{"formula": "Hf4TaC5", "sg": "I4/m", "case": "neutral Ta-on-Hf antisite, 30-atom cell", "xc": "DFT-PBEsol", "near-Fermi-level density of states (DOS, window half-width ≈ 0.4 eV) [states/eV per atom]": 0.205}
{"formula": "C54 titanium disilicide(010)", "sg": "Fddd", "case": "10.2 Å thick layer", "measured": "TiSi2 (Fddd): work function 4 eV", "xc": "DFT-PBE", "vacuum work function [eV]": 4.6}